At the DFT (r2SCAN) level, a Zn atom (bonded to 4 O; 3.82 Å from the defect) at interstitial H (charge -1; as a hydroxyl; nearest metals Zn at 2.4 Å, Ga at 2.4 Å, Zn at 2.7 Å, In at 3.1 Å and In at 3.3 Å) in a-InGaZnO4 (remark: not checked against measurements; a learned potential made the glass; metals trap two of the electrons, and in HSE06 such forms are almost never as stable as charge +1; includes a lasting rearrangement of the glass; without the cell's charged background, about 0.2 eV higher per unit of positive charge; with the core hole its sign may differ) shows a Zn 1s binding energy shift in the initial-state approximation, relative to the Zn mean in the pristine film of -0.36 eV and a Zn 1s binding energy shift in the initial-state approximation, relative to the same atom without the defect of 0.00 eV.